Simulation summary

compound  space group  case  method  remark  result  experiment
orthorhombic In3GaSbAs3  Amm2, No. 38  -  HSE06  -  calculated band gap Eg 0.38 eV  -
CaZrPd2  P4/mmm  -  MS0  doubtful  ⟨vF⟩ 4.767 10⁵ m/s  -
rock salt InN  -  -1% uniaxial strain along [111]  PBEsol  doubtful: the gap is so narrow that the bands may be crossed or inverted  calculated direct band gap 0.895 eV  unstrained InN (P63mc): band gap 0.69 eV
monoclinic BiSb3Se6  Pm, No. 6  -  SCAN+rVV10  -  ΔEf -0.26 eV/atom  -
tetragonal Sc2PdCu  P4/mmm, No. 123  -  r2SCAN  -  volume per atom 17.4 Å³ per atom  -
hexagonal GeCu3  P6_3/mmc, No. 194  -  r2SCAN  -  calculated band gap Eg 0.00 eV  -
monoclinic Sr2PbO4  P2_1/m, No. 11  -  MACE-MPA-0 (machine-learned potential)  without LO-TO splitting  maximum zone-center phonon frequency (no LO-TO splitting) 616 cm^-1  -
kesterite Ag2ZnSnS4  -  at 8 GPa  PBEsol  -  calculated direct band gap 0.520 eV  -